1. orthorhombic La3Y3MgIn2Al3 (Imm2): DFT (r2SCAN) average distance d_avg from Mg to the 8 nearest atoms 3.297 Å
2. Mg2Zn2S3Te (R3m), +1.5% biaxial strain in the (0001) plane: SevenNet-l3i5 (machine-learned potential) (remark: without LO-TO splitting) ω_max(Γ) 349 1/cm
3. orthorhombic Cu2GeSe3, +1% biaxial strain in the (010) plane, other dimensions held: PET-OMat-S (machine-learned potential) softest optical mode frequency at q = 0 (negative if unstable) 55.17 1/cm
4. trigonal ordered CaAuP0.5As0.5 (P3m1), at 4 GPa: MS1 (remark: doubtful) cell volume per atom 20.7 A^3/atom